First-principles data

crystal & symmetry & case & theory & remark & ionization potential (IP) [eV] \\
\hline
CaZnS₂(100) slab & Pna2₁, no. 33 & - & r2SCAN & - & 5.58 \\
Mg₄ZnO₅(310) slab & I4/m, no. 87 & - & r2SCAN+rVV10 & - & 4.95 \\
wolframite-type gallium niobate(010) slab & - & - & r2SCAN & - & 7.58 \\
lead pyrotantalate(001) slab & C2, no. 5 & - & r2SCAN+rVV10 & - & 5.01 \\
Ra(NO3)2 & P21/m & (001) surface & r2SCAN+rVV10 & - & 7.27 \\
monoclinic gadolinia(20-1) slab & - & - & r2SCAN & - & 6.09 \\
ZnMoN₂(11-20) slab & R3m, no. 160 & - & r2SCAN & - & 5.00 \\
BeSi₃As₂(010) slab & Cmc2₁, no. 36 & - & r2SCAN & - & 5.01 \\
zinc silicate phase II(110) slab & - & - & r2SCAN & - & 7.94 \\
LaDyO₂Cl₂(001) slab & P2₁/m, no. 11 & - & r2SCAN+rVV10 & 4f levels left out & 7.57 \\
MgZn4O5 & Pna21 & (100) surface & r2SCAN & - & 5.77 \\
NbS₂Cl₂(001) slab & C2/m, no. 12 & - & r2SCAN+D4 & - & 5.83 \\